Simulation summary

| Crystal | Space group | System | Method | Cell volume per atom [Å3/atom] |
|---|---|---|---|---|
| trigonal Re2SSe3 | P3m1 | - | rev-vdW-DF2 | 19.3 |
| hexagonal Cr2SbTe | P-6m2 | (0001) in-plane biaxial strain of +1.2% | AM05 | 20.1 |